Simulation summary

surface reaction CH<sub>2</sub>NCCH(ads) + O(ads) → CHCNCH(ads) + OH(ads) on Ru(10-11) by r²SCAN+rVV10//rev-vdW-DF2 (remark: not checked against measurements) → reaction energy with each species adsorbed separately 0.61 eV
surface reaction C<sub>2</sub>H<sub>5</sub>(ads) + O(ads) → CH<sub>3</sub>CH(ads) + OH(ads) on Mo(110) by RPBE//rev-vdW-DF2 (remark: not checked against measurements) → reaction energy with each species adsorbed separately 0.82 eV